First-principles data

| Formula | Space group | Theory | Remark | Excess enthalpy over a mechanical mixture of R-3c Sc₂Te₃ and R-3c Sc₂Se₃ [meV per atom] |
|---|---|---|---|---|
| Sc₄Te₃Se₃ | C2 | AM05 | doubtful: it includes the strain energy of another functional's geometry | 31.08 |